Calculated properties

HISS predicts that interstitial C in monoclinic ZrO2 (P21/c) (net spin 1 μB at charge +3 and 0 μB at charge +2, in a metastable form at charge +2) (remark: one charge is never the lowest (negative U); such values missed their lab check) has an emission width at 0 K (electron capture at charge +3) of 0.66 eV.
transition-state theory on RPBE//r2SCAN+rVV10 predicts that the etch step (*N)2(*NH)SiCl + HF(g) → (*N)2(*NH)SiF + HCl(g) (HF replacing Cl) on β-Si₃N₄(0001) with NH₂ and NH coverages of 6.0 and 6.0 nm⁻² (1.50 nm² cell) (remark: r2SCAN+rVV10 missed its lab check on barriers) has a log10 of the rate constant of crossing the barrier in s⁻¹ (from the adsorbed state, 25 °C) of -12.4, a log10 of the rate constant of crossing the barrier in s⁻¹ (from the adsorbed state, 250 °C) of -1.3 and a log10 of the rate constant of crossing the barrier in s⁻¹ (from the adsorbed state, 600 °C) of 4.7.
r2SCAN+rVV10 gives the band of the bend of CH bonded to two C and Ru (the lower in wavenumber of 2 such; one mode per cell) at the reacting site after the step O-H* + Ru(EtCp)(dmpd) → O-Ru(dmpd)* + EtCpH (dmpd = 2,4-dimethylpentadienyl) on OH-terminated α-cristobalite SiO₂(101) with 4.9 single Si-OH groups per nm² (1.6 nm² cell) (remark: such values missed their lab check in r2SCAN+rVV10; the product may have lower forms) a harmonic wavenumber of 934 cm-1.
r2SCAN on HSE06 geometries gives a nearest-neighbor Cuᵢ–Sr(Hf) pair in monoclinic HfO₂ (P2₁/c, no. 14) (charge 0, spin 1/2, about C1 symmetry, nucleus: Cu with 4 O at 1.90 to 1.93 Å and 2 Hf at 2.55 Å, part of the defect and with the most spin) a net spin on the atom (in its Voronoi cell) of 0.562 electrons.
r2SCAN predicts that an isolated [110] nanowire with a diameter of 0.42 nm, made of cubic Mo (Im3̄m, no. 229) (4 atoms per repeat) has a share of the bulk's bonds lost in the ideal cut (bonds of up to 3.28 Å) of 64 % and a share of undercoordinated atoms in the ideal cut of 100 %.
r2SCAN+rVV10 predicts that a surface Si atom (bonded to 3 Si, and to S of the adsorbate; 0.2 Å above the adsorbate-free surface's top heavy atom) beside reacted EtSH (split into C2H5S (on Si) and H (on Si)) on bare Si(111), with adatoms and rest atoms (2×2) (coverage 0.65 per nm²) (remark: the real surface's full reconstruction is left out; other products may be lower) has a shortest bond length Si-Si of 2.45 Å, a longest bond length Si-Si of 2.48 Å and a bond length Si-S (to the adsorbate) of 2.13 Å.
rev-vdW-DF2 gives O-covered Rh(100) surface (atomic O adlayer) (1.16 nm² cell) a mean formation energy per adsorbate (0.9 per nm², against O2(g)) of -2.18 eV and a mean formation energy per adsorbate (2.6 per nm², against O2(g)) of -2.19 eV.
HSE06-D3(BJ)//r2SCAN+rVV10 predicts that a neutral Sn atom on Al's site in clean (112̄0) AlN (1.07 nm² cell) (remark: its k-points omit Γ, so the gap may be too wide; the reference has a trapped carrier, so it depends on that one's depth) has a calculated gap of the thin slab with its surface states (with Sn in the top atomic layer) of 1.84 eV, a highest occupied level of the slab (with Sn in the top atomic layer, relative to vacuum) of -5.53 eV, a lowest unoccupied level of the slab (with Sn in the top atomic layer, relative to vacuum) of -3.69 eV, a calculated gap of the thin slab with its surface states (with Sn in the second atomic layer) of 1.19 eV, a highest occupied level of the slab (with Sn in the second atomic layer, relative to vacuum) of -3.57 eV and a lowest unoccupied level of the slab (with Sn in the second atomic layer, relative to vacuum) of -2.38 eV.
PBE0-D3(BJ) on r2SCAN+rVV10 geometries gives the reaction Si-N + HCl → Si-Cl + H-N of one molecule with one Si-N bond in Si₂N₂O (amorphous) (at one 1.76 Å bond picked as typical, with the attacked Si bonded to 1 O and 3 N, and the leaving N to 3 Si at angles of 134° and 139° to the bond) (remark: barely checked against measurements; a learned potential made the glass; probably about 0.2 eV too low, to judge by coupled cluster on molecules) a transition-state energy (relative to the free gas and the empty glass) of 2.80 eV and an activation barrier (from the molecule's lowest state beside the bond) of 0.60 eV.
RPBE//rev-vdW-DF2 predicts that the reaction Ti(N(CH3)2)2Cl2* + H* → Ti(N(CH3)2)Cl2* + HN(CH3)2* on Si/Ti-terminated C54-TiSi2(131) (axes a < b < c) (remark: this method puts whole depositions too far uphill) has a reaction energy (each species adsorbed separately) of -1.63 eV.
rev-vdW-DF2 gives the reaction Ru(MeCp)2* → Ru(cyclo[C(CH2)CHCHCHCH])(MeCp)* + H* on Ru(0001) precovered with 7.5 O per nm² (1.59 nm² cell) (remark: this method missed its lab check on clean surfaces' barriers; the barrier may be too high, as the path starts above the reactants' lowest state) an activation barrier from the adsorbed reactant of 0.85 eV and an energy of the transition state less that on the clean surface, both relative to the gas of 0.33 eV.
LAK on r2SCAN geometries predicts that In-site-doped InP (F-43m) with 6.1×10²⁰ Y atoms per cm³ (3.12% of that sublattice) (periodic array of neutral dopants, at the undoped r2SCAN+rVV10 lattice, no spin-orbit coupling) (remark: not checked against measurements) has a band velocity relative to the undoped band's (corrected for the array's band folding, conduction band, at the level that one electron per dopant would reach) of 0.91, a spectral weight kept by the unfolded band (conduction band, at the level that one electron per dopant would reach) of 87 %, a share of the band on Y (conduction band, at the level that one electron per dopant would reach) of 6.3 % and a share of the band on the replaced atom before doping (conduction band, at the level that one electron per dopant would reach) of 1.9 %.
binary-encounter-Bethe (BEB) theory on G0W0 levels//ωB97X-D3(BJ) predicts that gaseous RuCpEt(CO) (name: carbonyl(cyclopentadienyl)(ethyl)ruthenium) (remark: not checked against measurements) has an electron-impact ionization rate coefficient (Maxwellian electrons, kT = 2 eV) of 1.5e-15 m³/s, an electron-impact ionization rate coefficient (Maxwellian electrons, kT = 3 eV) of 9.1e-15 m³/s, an electron-impact ionization rate coefficient (Maxwellian electrons, kT = 5 eV) of 4.7e-14 m³/s and an electron-impact ionization rate coefficient (Maxwellian electrons, kT = 10 eV) of 2.1e-13 m³/s.
r2SCAN on HSE06 geometries gives Sc on Hf's site next to a vacancy of O in HfZrO4 (Pc) (polar orthorhombic phase, Hf and Zr in alternate (001) planes, charge 0, spin 1/2, on the O site with 2 Hf and 1 Zr at a mean 2.11 Å, about C1 symmetry, nucleus: O with 2 Hf at 2.02 to 2.20 Å and 1 Zr at 2.15 Å, 4.06 Å from the atom with the most spin) a quadrupole coupling eQVzz/h of ¹⁷O of 1.55 MHz and a net spin on the atom (in its Voronoi cell) of 0.037 electrons.
r2SCAN on r2SCAN+rVV10 geometries predicts that a C atom (bonded to 3 H and Al) of intact adsorbed AlMe2(OiPr) on distorted form of the adsorbate-free c-TaN(100) surface (coverage 0.65 per nm²) (remark: the thin slab distorts; the surface is metastable, as it has a lower form) has a Bader charge of C (ground state) of -0.63 e.
PBEsol on r2SCAN geometries gives Zr on Ru's site in RuTi (Pm-3m) (remark: not checked against measurements; may not be converged with the cell's size) a solution energy (against bulk Zr and bulk Ru) of 2.60 eV.
r2SCAN predicts that a Ga atom (bonded to 5 O; to 4 O without the defect; 3.94 Å from the defect) at interstitial H (charge +1; as a hydroxyl; nearest metals Ga at 2.4 Å, Zn at 2.4 Å, Ga at 2.6 Å, Ga at 3.1 Å and Ga at 3.3 Å) in amorphous Ga-Zn oxide (Ga:Zn = 2:1) (remark: such values missed their lab check; a learned potential made the glass) has a quadrupole coupling C_Q of ⁷¹Ga of -18.4 MHz and a field-gradient asymmetry η of 0.64.
optB88-vdW//rev-vdW-DF2 predicts that AlH(CH3)2 adsorbed on Al-terminated γ-TiAl(110) precovered with 4.4 N(CH3)2 per nm² (1.37 nm² cell) (remark: the same calculation in rev-vdW-DF2 missed its lab check on clean surfaces; the layer rearranges into a higher form than its reference, and a lower one may exist; an adsorbed state may be short-lived) has an adsorption energy (negative if bound) of -0.79 eV and a change in adsorption energy from the clean surface (positive if weaker) of 0.71 eV.
LAK on r2SCAN geometries gives a Zn atom (bonded to 4 O; 2.69 Å from the defect) at interstitial H (charge +1; as a hydroxyl; nearest metals In at 2.6 Å, In at 2.6 Å, Zn at 2.7 Å, Zn at 2.7 Å and In at 3.0 Å) in In-Ga-Zn oxide (amorphous, 5:1:6 metal atomic ratio) (remark: such values missed their lab check; a learned potential made the glass; the sign means little, as η is near 1) a quadrupole coupling C_Q of ⁶⁷Zn of 12.8 MHz.
HSE06 on r2SCAN geometries predicts that an O atom (neighbours In at 2.11 Å (which has 5 O), In at 2.11 Å (4 O), In at 2.13 Å (6 O), Zn at 2.23 Å (3 O); 2.64 Å from the defect) at an O vacancy with one H 2.9 Å away (charge 0; as H on metal; the missing O was bonded to 3 In and 1 Zn; the metals nearest to the vacant site are In at 2.1 Å, In at 2.2 Å, Zn at 2.3 Å, In at 2.3 Å and In at 3.6 Å) in In-Ga-Zn oxide (amorphous, 4:1:1 metal atomic ratio) (remark: a learned potential made the glass; it may ionize in a larger cell; this form is never the stable one in HSE06) has a net s spin on the atom (in its PAW sphere) of 0.011 electrons and a net p spin on the atom (in its PAW sphere) of 0.037 electrons.
HISS gives a nearest-neighbor Cl(C)–C(Si) pair in 4H-SiC (on the hexagonal site of C and the quasi-cubic site of Si, net spin 1 μB at charge +2 and 0 μB at charge +1, in a metastable form at charge +2) (remark: such values missed their lab check) a relaxation energy (charge +2, from the geometry of charge +1) of 0.82 eV, a Huang Rhys factor (charge +2, from the geometry of charge +1) of 12, an effective phonon energy (charge +2, along the +2/+1 configuration coordinate) of 63 meV, a relaxation energy (charge +1, from the geometry of charge +2) of 0.52 eV, a Huang Rhys factor (charge +1, from the geometry of charge +2) of 8.2 and an effective phonon energy (charge +1, along the +2/+1 configuration coordinate) of 58 meV.
r2SCAN+rVV10 gives a surface Cu atom (bonded to 8 Cu, and to N of the adsorbate; 0.1 Å above the adsorbate-free surface's top heavy atom; one of 4 alike) beside intact adsorbed NO on bare (100)-oriented copper surface (coverage 0.99 per nm²) a shortest bond length Cu-Cu of 2.50 Å, a longest bond length Cu-Cu of 2.59 Å and a bond length Cu-N (to the adsorbate) of 2.06 Å.
r2SCAN predicts that a nearest-neighbor Zr(Al)–Y(Al) pair in α-Al₂O₃ (R3̄c, no. 167) (in its lowest form at each charge) (remark: not checked against measurements) has a relaxation volume (charge +1, Fermi level at the valence band top) of 23.7 Å³, a relaxation volume (charge +1, Fermi level at the conduction band bottom) of 31.7 Å³, a slope of the formation energy with tensile biaxial strain in the (001) plane (charge +1, Fermi level at the valence band top) of -667 meV/% and a slope of the formation energy with tensile strain under uniaxial stress along [100] (charge +1, Fermi level at the valence band top) of -235 meV/%.
HSE06 predicts that Sb(Pb) in rock-salt PbSe (Fm3̄m, no. 225) (with the pure elements as reservoirs) (remark: not checked against measurements) has a formation energy with Fermi level in mid gap of 0.96 eV, a most stable charge with Fermi level in mid gap of 1 e and a formation energy with Fermi level at valence band top (charge +1) of 0.60 eV.
r2SCAN predicts that an O atom (bonded to 2 In and 1 Ga; 3.17 Å from the defect) at interstitial H (charge -1; as a hydroxyl; nearest metals In at 2.4 Å, In at 2.7 Å, In at 2.8 Å, Ga at 2.9 Å and In at 3.4 Å) in In-Ga-Zn oxide (amorphous, 10:1:1 metal atomic ratio) (remark: such values missed their lab check; a learned potential made the glass; the structure isn't a minimum in HSE06; it may ionize in a larger cell; metals trap two of the electrons, and in HSE06 such forms are almost never as stable as charge +1; includes a lasting rearrangement of the glass) has a quadrupole coupling C_Q of ¹⁷O of 5.22 MHz and a field-gradient asymmetry η of 0.35.
r2SCAN predicts that a suspended (001)-oriented film, 1.08 nm in thickness, of tetragonal ZrAl₃ (I4/mmm, no. 139) (D023 structure, 7 atomic layers, both faces Al-terminated and cut 2.14 Å above the next Al/Zr layer) has a relaxed interlayer spacing (layers 1 and 2 from the top) of 2.073 Å, a relaxed interlayer spacing (layers 2 and 3 from the top) of 0.074 Å and a relaxed interlayer spacing (layers 3 and 4 from the top) of 2.044 Å.
PBEsol on r2SCAN geometries gives Y_W in a-W₃₉Si₂₃N₃₈ (mean over sites) (remark: not checked against measurements; a learned potential made the glass; some hops don't start from their lowest state; some hops differ from the host atom's; only 2 sites gave a value; sites were chosen for an easy hop of the host's atom) a binding energy to a neighbouring W vacancy (positive if they attract) of -0.31 eV and an activation energy of the vacancy hop relative to W's own (barrier difference less binding) of -0.63 eV.